Computed values

At the r²SCAN+rVV10 level, triclinic C12H8O4 [P-1] shows an average electron effective mass of 1.70 mₑ.
According to r²SCAN+rVV10, monoclinic LaPuRb2Se4 [P2/m] has an average electron effective mass of 11.00 mₑ.